First-principles data

NiHf2S4 (P-3m1) by r2SCAN => ΔH_f -1.52 eV/atom
MgGa2SiP4 (Pmn21) by r2SCAN => B_0 83 GPa